formula & space group & case & theory & remark & WF [eV] \\
\hline
hexagonal Pd$_{6}$SnSb$_{2}$ & #189 & (10-10) surface, slab thickness = 12.9 Å & DFT-PBEsol & - & 4.68 \\
orthorhombic YZn$_{2}$Sn$_{2}$ & #63 & (001) surface, slab thickness = 8.6 Å & optPBE-vdW & - & 4.13 \\
PtPdTe$_{3}$S & - & Au at the Pt position (Au$_{Pt}$) in a sheet, site fraction 1/4 & DFT (LDA) & doubtful & 4.57 \\
PtAgBi6 & R-3 & (11-20) surface, 3.5 Å film & MGGAC & - & 4.61 \\
ZrNbCAs & P-3m1 & (11-20) surface, 6.7 Å film & HSE12s & doubtful: the differences between the cells may be largely numerical noise or rounding & 3.98 \\
tetragonal HfTiMoCu & #99 & (110) surface, slab thickness = 4.6 Å & DFT-r2SCAN & - & 4.20 \\
tetragonal Ti$_{3}$Ge$_{2}$ & #127 & (100) surface, slab thickness = 10.1 Å & MS0 & - & 3.86 \\
rhombohedral ZrTi$_{6}$Ge$_{4}$ & #166 & (0001) surface, slab thickness = 7.0 Å & WC & - & 4.40 \\
tetragonal RhAu$_{4}$ & #87 & (110) surface, slab thickness = 13.5 Å & HSEsol & - & 5.26 \\
Ag5Al2 & R-3m & (10-11) surface, 10.0 Å film & DFT-PBEsol & doubtful: the cells may differ in a second way, such as a distortion that only some of them made, so their differences needn't come from the stated change & 4.39 \\
monoclinic Zr$_{2}$TiN$_{2}$ & #12 & (010) surface, slab thickness = 4.6 Å & DFT-r2SCAN & - & 3.13 \\
hexagonal La$_{3}$Ir$_{2}$PtSn$_{3}$ & #189 & (10-10) surface, slab thickness = 13.0 Å & HSE12s & - & 2.73 \\
monoclinic InGeTe$_{3}$ & #11 & (010) surface, slab thickness = 8.5 Å & DFT-HSE06 & - & 5.32 \\
CaTaGe & P4/nmm & (101) surface, 7.2 Å film & DFT-r2SCAN & - & 2.32 \\
Nb5Ru6Pt & Immm & (001) surface, 12.7 Å film & DFT-PBEsol & - & 4.62 \\
V3Te2 & I4/mmm & sheet, 3 layers & MS-PBEl & - & 3.88 \\